Simulation summary

Au₄Sn₂Y [R3̄m] by r²SCAN → colour parameter L* 86, redness (a*) 1, b* value 18, chroma C* 18
BCaPd₂Pt [P4mm] by r²SCAN → colour parameter L* 79, redness (a*) -2, b* value -1, chroma C* 2
Ag3In [Pmmn] by r²SCAN → colour parameter L* 85, redness (a*) 15, b* value 5, chroma C* 16
AlCa₂Ru₂ [Immm] by r²SCAN → colour parameter L* 79, redness (a*) -1, b* value 6, chroma C* 6
V3Fe5 [Im-3m] by r²SCAN → colour parameter L* 77, redness (a*) 2, b* value -1, chroma C* 2
Co₄Ga₁₁Zn [P2/m] by r²SCAN → colour parameter L* 75, redness (a*) 0.00, b* value -2, chroma C* 2
CuFeZr₂ [P4/mmm] by r²SCAN → colour parameter L* 77, redness (a*) 1, b* value 1, chroma C* 2
SrPtGe [P213] by r²SCAN → colour parameter L* 74, redness (a*) 4, b* value -2, chroma C* 4